Computed values

We ran PBEsol ΔSCF on r²SCAN+rVV10 geometries on a Cl atom (in Cl2HfO; bonded to Hf; accepting an H bond from O; one of 2 alike) of the adsorbed product of the step O-HfCl3* + O → O-HfOCl2* + Cl (earlier: HfCl4 binds at O-H and loses Cl as HCl) on α-cristobalite SiO₂(101) surface with 4.9 single silanol groups per nm² (coverage 0.61 per nm²) (remark: its lab check passed, but had no case like this; the product may have lower forms) and found that its core-level Cl 2p3/2 binding energy (from the vacuum level of the adsorbate-free surface, calibrated to one measured line) is 205.03 eV.
When Mo(CO)₆ on an a-InGaZnO₄ surface with an OH density of 6.9 nm⁻² (coverage 0.86 per nm², intact) is calculated with r²SCAN+rVV10 (remark: one small patch, and a learned potential made the glass; the surface is metastable, as it has a lower form), the deformation energy of the surface is 0.15 eV, the deformation energy of the adsorbate is 0.02 eV, the interaction energy of the deformed adsorbate and surface is -0.88 eV and the nonlocal dispersion term of the adsorption energy is -0.44 eV.